Calculated properties

Q: What does rev-vdW-DF2 give for the reaction Ta(N(CH3)2)2(NH)* → Ta(N(CH3)2)(NH)* + N(CH3)2* on N-terminated ε-TaN(10-11)?
A: The Ta–N distance in the transition state, breaking bond is 3.48 Å, the imaginary frequency of the transition state (magnitude, rigid slab) is 78 cm⁻¹, the net charge on the adsorbate at the saddle point (Bader partitioning) is -0.68 e and the zero-point energy correction to the forward activation energy is -0.05 eV.